Task: estimate the r²SCAN+D3(BJ) result for S2Se2TaW (space group Pm).
Answer: formation energy -0.9 eV per atom

Task: estimate the DFT (PBE) result for BaHfO6SrTi (space group F-43m).
Answer: formation energy -3.2 eV per atom

Q: What does DFT (PBE) give for cadmium metasilicate (CdSiO3) (space group Cm)?
A: The formation energy is -1.8 eV per atom.
Experimentally, CdSiO3 (phase not stated) has a formation enthalpy of -271.06 kcal/mol (298 K).

Task: estimate the DFT-LDA result for CaO6PbSn2 (space group Pmm2) (remark: doubtful: it includes the strain energy of another functional's geometry).
Answer: formation energy -2.1 eV per atom

Task: estimate the DFT (PBE) result for GaN8Sc6Y (space group C2/m).
Answer: formation energy -1.6 eV per atom

Task: estimate the DFT (PBE) result for ordered Ga0.5Sc0.5N (space group P3m1).
Answer: formation energy -1.1 eV per atom

Q: What does DFT (PBEsol) give for Pb5C2Ge3 (space group I-4m2)?
A: The formation energy is 0.9 eV per atom.

Task: estimate the DFT (PBE) result for LaSi3V (space group P6_3/mmc).
Answer: formation energy -0.6 eV per atom